SiH3OC(CF3)(CHC(CF3)(O)) adsorbed on Ir(211) by r²SCAN+rVV10//rev-vdW-DF2 (remark: the same calculation in rev-vdW-DF2 missed its lab check; some starts fell apart, so it may be short-lived) => adsorption energy E_ads (negative = bound) -3.29 eV, E_form relative to H2O, CH4, SiH4, HF and H2 gases 7.02 eV
gas-phase dissociative ionization e⁻ + HfF(NMe2) → HfF⁺ + NMe2 + 2 e⁻ by ωB97M-V//ωB97X-D3(BJ) (remark: not checked against measurements; spin-contaminated) => 0 K thermochemical threshold energy 10.97 eV
gas-phase EI fragmentation SF4Cl + e⁻ → [SF4]⁺ + Cl + 2e⁻ by PBE0-D3(BJ)//ωB97X-D3(BJ) (remark: not checked against measurements) => 0 K thermochemical threshold energy 11.97 eV
bare TiN(100), inhibitor layer of benzenethiol (bound by PhSH → C6H5S* + ½ H2), 1.78 nm² cell by optB88-vdW//r²SCAN+rVV10 (remark: r2SCAN+rVV10 missed its lab check on layers' densities and losses) => ΔE per molecule added, θ = 0 → 0.6 nm⁻² -2.00 eV, ΔE per molecule added, θ = 0.6 → 1.1 nm⁻² -2.09 eV, ΔE per molecule added, θ = 1.1 → 1.7 nm⁻² -2.14 eV, ΔE per molecule added, θ = 1.7 → 2.2 nm⁻² -2.30 eV, ΔE per molecule added, θ = 2.2 → 2.8 nm⁻² -1.10 eV, ΔE per molecule added, θ = 2.8 → 3.4 nm⁻² -1.17 eV
reaction Rh(EtCp)* + H* → Rh* + EtCpH* on Rh(211), EtCpH: 1-ethylcyclopentadiene by RPBE//rev-vdW-DF2 (remark: this method puts whole depositions too far uphill) => reaction energy at infinite separation of the adsorbed species 0.35 eV
monoclinic (P21/c) ZrO2 with Ta on 3.12% of cation sites and N on 1.56% of anion sites, relaxed lattice parameters and positions (zero stress), one Zr31TaO63N SQS, no configurational averaging by DFT-HSE06 (remark: not checked against measurements) => mean high-frequency relative permittivity 4.59
F_O in amorphous In-Zn oxide (In:Zn = 5:1), q = +1, fluoride, d(F–Zn) = 2.07 Å, d(F–In) = 2.28 Å, 2.30 Å by DFT-r2SCAN (remark: a learned potential made the glass) => wavenumber of the highest harmonic normal mode of the defect in a frozen host 311 1/cm, Bader charge q_Bader of that F -0.80 e
interstitial C near the interface of SiO2 on 4H-SiC(11-20), 0.9 Å into the amorphous SiO2 from interface 1, bonded to 1 C + 1 O at charge +2, bonded to 1 O at charge -2 by DFT-HSE06 (remark: one site in one model; a metastable level; includes a wider rearrangement of the stack; the defect moves or rebonds away from this site; not converged with the cell's size; its depth differs with its charge; this method missed its lab check; includes rebonding) => vertical (-2 → -1) level relative to the valence band maximum of 4H-SiC 1.61 eV, relaxation energy after the vertical transition from charge -2 to -1 1.05 eV, mass-weighted structural difference between the equilibrium geometries in charge states -1 and -2 7.8 amu^½ Å
(111)-plane intrinsic stacking fault in a random CdTe0.833Se0.167 solid solution with the zinc blende structure, in the absence of segregation by DFT-r2SCAN (remark: this method missed its lab check) => planar fault energy 7.6 mJ/m²
diamond cubic Si in Fd-3m, Cd on Si's site, charge -1, spin 1/2, about Cs symmetry, nucleus: Cd with 4 Si at 2.48 to 2.61 Å, part of the defect, 2.61 Å from the atom with the most spin by DFT-HSE06 (remark: sensitive to the k-mesh; the isotropic part lacks core polarization) => A_iso(¹¹¹Cd) 139 MHz, anisotropic ¹¹¹Cd hyperfine coupling constant b (A∥ = a + 2b) -72 MHz
bixbyite In2O3, missing In atom, charge +1, spin 1, on the In site with 6 O at a mean 2.19 Å, about C1 symmetry, nucleus: In with 6 O at 2.12 to 2.47 Å, 4.17 Å from the atom with the most spin, mean of 2 alike by DFT-HSE06 (remark: a lower, rearranged state exists; the state is in doubt; the isotropic part lacks core polarization) => smallest-magnitude principal value of the ¹¹⁵In hyperfine tensor -15.2 MHz, A(¹¹⁵In) principal value (second largest in magnitude) -16.1 MHz, ¹¹⁵In HFC tensor principal value of greatest magnitude -16.4 MHz
gas-phase reaction TaCl4(hfac) → TaCl4 + hfac, hfac: hexafluoroacetylacetonato by r²SCAN-D4//PBE0-D3(BJ) (remark: not checked against measurements) => bond-breaking enthalpy at 298 K 405.2 kJ mol⁻¹